| Formula | Space group | Case | Functional | Result | observed |
|---|---|---|---|---|---|
| Mn3Mo2Si | No. 194 | - | DFT-PBEsol | average volume per atom 12.3 Å³ per atom | - |
| TaMgSbO6 | No. 60 | - | r²SCAN+rVV10 | calculated band gap E_g 3.55 eV | - |
| ReMo3O12 | No. 1 | - | DFT-HSE06 | K_HSE06 50 GPa; modulus of rigidity from HSE06 56 GPa; HSE06 Young's modulus 123 GPa | - |
| Ag3SbS4 | No. 121 | (110) face | r²SCAN+rVV10 | γ_surf 0.46 J m⁻² | - |
| willemite-II Si3N4 | - | - | DFT-r2SCAN | ΔH_f -1.18 eV atom⁻¹ | Si3N4 (phase not stated): formation enthalpy = -787.8 kJ/mol, or -1.166 eV/atom (298.15 K) |
| Sr3AsN | No. 62 | - | DFT-r2SCAN | ΔH_f -1.10 eV atom⁻¹ | - |
| Bi2AgTe4 | No. 166 | - | DFT-r2SCAN | magnetic moment 0.00 μB per atom | - |
| MgNb2Si | Cm | - | DFT-r2SCAN | crystallographic density D_x 5.52 g/cm3; energy relative to competing phases 55 meV per atom; cohesive energy (E_coh) 5.25 eV atom⁻¹; density of states at the Fermi energy 0.56 per eV per atom | - |